Simulation summary

formula & symmetry & system & method & remark & a$_{iso}$(²⁷Al) [MHz] & b(²⁷Al) = (A$_{∥}$ − A$_{iso}$)/2 [MHz] \\
\hline
w-AlN & - & carbon substitutional on aluminum, charge 0, spin 1/2, about Cs symmetry, nucleus: Al with 4 N at 1.87 to 1.94 Å, 2.62 Å from the atom with the most spin, mean of 2 alike & HSE06 hybrid DFT & the isotropic part lacks core polarization & 38.5 & 2.26 \\
α-Al$_{2}$O$_{3}$ & - & nitrogen-carbon pair (N$_{\mathrm{O}}$–C$_{\mathrm{O}}$), charge 0, spin 1/2, about C1 symmetry, nucleus: Al with 5 O at 1.86 to 2.02 Å and 1 C at 1.94 Å, 1.94 Å from the atom with the most spin & PBEsol on HSE06 geometries & the isotropic part lacks core polarization & -22.6 & 1.59 \\
α-quartz SiO$_{2}$ & P3$_{2}$21 & copper-aluminum pair (Cu$_{\mathrm{i}}$–Al$_{\mathrm{Si}}$), charge +1, spin 1/2, about C1 symmetry, nucleus: Al with 4 O at 1.67 to 1.81 Å, part of the defect, 2.73 Å from the atom with the most spin & PBEsol on HSE06 geometries & the isotropic part lacks core polarization & -6.55 & 0.68 \\
diamond cubic Si & Fd$\bar{3}$m & chromium-aluminum pair (Cr$_{\mathrm{i}}$–Al$_{\mathrm{Si}}$), charge +1, spin 2, about Cs symmetry, nucleus: Al with 4 Si at 2.36 to 2.55 Å and 1 Cr at 2.48 Å, part of the defect, 2.48 Å from the atom with the most spin & DD-PBE0 on HSE06 geometries & the isotropic part lacks core polarization & -8.76 & -2.49 \\
rutile GeO2 & P42/mnm & Al on Ge's site, charge 0, spin 1/2, about Cs symmetry, nucleus: Al with 6 O at 1.83 to 1.97 Å, part of the defect, 1.97 Å from the atom with the most spin & PBEsol on HSE06 geometries & the isotropic part lacks core polarization & -9.32 & 0.32 \\
ZrHfO$_{4}$ & Pc & aluminum substitutional on hafnium, polar orthorhombic phase, Hf and Zr in alternate (001) planes, charge +1, spin 1, about C1 symmetry, nucleus: Al with 5 O at 1.84 to 1.94 Å, part of the defect, 1.94 Å from the atom with the most spin & HSE06 hybrid DFT & a lower, rearranged state exists; the isotropic part lacks core polarization & -15.4 & -0.39 \\